First-principles data

InP (F-43m) with Cl on 3.12% of the P sites (6.1×10²⁰ cm⁻³), periodic array of neutral dopants, at the undoped r2SCAN+rVV10 lattice, second-lowest competing form, site symmetry -43m by r2SCAN (remark: not checked against measurements) -> energy relative to the preferred form with site symmetry m 0.78 eV, mean nearest-neighbor distance of Cl 2.745 Å, displacement of Cl from the lattice site 0.00 Å